First-principles data

Q: What does DFT-LDA give for a neutral Cd-on-Sn antisite defect (site 2 of 3) in CdSn3O4 (#11) (supercell of 32 atoms)?
A: The calculated largest energy gap near the Fermi level is 0.389 eV and the calculated gap between the highest occupied and lowest unoccupied levels is 0.389 eV.

Q: What does TASK give for Mg2TeS (#8)?
A: The CBM effective mass is 0.40 m₀.

Q: What does PET-OMat-S (machine-learned potential) give for Ta4MnNb5Ni2 (#12)?
A: The bulk modulus B0 is 185 GPa.

Task: estimate the r2SCAN+SOC result for ScCuSe2 (#156) (remark: doubtful: it includes the strain energy of another functional's geometry).
Answer: E_form -1.3 eV atom⁻¹

Q: What does PET-OMat-S (machine-learned potential) give for MoCu2Ru2Ni3 (#25)?
A: The Voigt–Reuss–Hill shear modulus is 65.72 GPa, the Hill-averaged Young's modulus is 178.1 GPa, the highest Gamma-point phonon wavenumber of the calculated cell is 276.9 cm⁻¹, the E_mix (ref. MoRu4Ni3 and MoCu4Ni3, both Pmm2) is 30.47 meV atom⁻¹, the Poisson's ratio (Voigt–Reuss–Hill average) is 0.355 and the longitudinal wave speed cL in a polycrystal is 5.423 km s⁻¹.

Task: estimate the GGA-PBEsol result for a neutral K interstitial in K2AgCoH6 (#164) (30-atom host supercell, chemical potentials taken from the elemental phases).
Answer: E_form 1.2 eV

Q: What does r2SCAN meta-GGA give for a Ge substitutional on In in famatinite-type InGa3P4 (#121) (substitution level 1/4)?
A: The energy of substitution is 1.5 eV.

Task: estimate the GGA-PBEsol result for a (0001) slab of Pd3AuSn2Sb6 (#148) (d_slab = 3.8 Å).
Answer: near-Fermi-level density of states (DOS, window half-width ≈ 0.2 eV) 0.450 states/eV per atom